- Li2GaInO4 (C2/m): PET-OMat-S (machine-learned potential) bulk modulus 101 GPa
- Sn3GeO8 (P2, monoclinic), +2% [010] uniaxial strain, lateral dimensions fixed: MACE-MPA-0 (machine-learned potential) energy relative to the unstrained cell 3.868 meV/atom, uniaxial stress, positive in tension 5.256 GPa
- NaMgSb (P4/nmm, tetragonal), -2.4% isotropic strain within the (001) plane: DFT-PBE strain normal to the (001) plane 1.396 %
- Li2TaOsSe6 (R3, rhombohedral): MACE-MPA-0 (machine-learned potential) formation energy -0.5 eV/atom
- La2TiVO6 (Fm-3m): MS2 (remark: doubtful: it includes the strain energy of another functional's geometry) formation energy -3.3 eV/atom
- Zr3CN2 (P-3m1, trigonal), uniaxially strained by +2.25% along [1-100]: MACE-MPA-0 (machine-learned potential) volume 13 Å³/atom
- TiMoCo (Ima2, orthorhombic), ε_biax = +2.4% in the (100) plane, all other strains zero: r2SCAN+rVV10 density of states within about 0.2 eV of the Fermi level 1.056 states/eV per atom, energy relative to the unstrained cell 23.99 meV/atom, mean in-plane stress, positive in tension 10.96 GPa
- Ga2Al3Sb5 (Imm2, orthorhombic), ε_biax = -2.25% in the (100) plane, all other strains zero: PET-OMAD-S+D3(BJ) (machine-learned potential) energy relative to the unstrained cell 12.09 meV/atom, mean in-plane stress, positive in tension -3.201 GPa